Calculations on Sc2O3 (0001) in P-3m1 (slab thickness = 16.6 Å) with PW91 yield an IP of 6.95 eV.

With rSCAN, we obtain for the (110) surface of fluorite-type PtAl2 in Fm-3m (16.8 Å film) an electronic density of states near the Fermi level (within about 0.2 eV) of 0.433 states/eV per atom.